DFT results

cubic TiW (100) [bcc (100)] on top of trirutile ZnSb2O6 (100) | r²SCAN+rVV10 | shortest interfacial contact distance 1.83 Å | dipole-induced potential shift at the interface -2.52 eV
bct In (101) on top of tetragonal GeO2 (100) | r²SCAN+rVV10 | shortest interfacial contact distance 2.47 Å | dipole-induced potential shift at the interface -1.51 eV
P-3m1 TiTe2(0001) on P63/m Sr3GaN3(0001) | r²SCAN+rVV10 | shortest interfacial contact distance 3.34 Å | dipole-induced potential shift at the interface 1.60 eV
P63/mmc Ti(0001) on R-3 MnTiO3(0001) | r²SCAN+rVV10 | shortest interfacial contact distance 2.00 Å
tetragonal TiAl3 (112) on top of B1 CdO (100), fit 2 | r²SCAN+rVV10 | shortest interfacial contact distance 1.82 Å | dipole-induced potential shift at the interface 0.476 eV
hexagonal ScB2 (0001) on top of rhombohedral GeSb2Te4 (0001) | r²SCAN+rVV10 | shortest interfacial contact distance 2.71 Å | dipole-induced potential shift at the interface -0.115 eV
trigonal NiTe2 (0001) on top of 4H-CdBr2 (0001) [4H polytype] | r²SCAN+rVV10 | shortest interfacial contact distance 3.94 Å | dipole-induced potential shift at the interface 0.172 eV
Fm-3m HfC(100) on P-4m2 Si3Ge(112) [diamond structure (110)] | r²SCAN+rVV10 | shortest interfacial contact distance 1.88 Å | dipole-induced potential shift at the interface -0.343 eV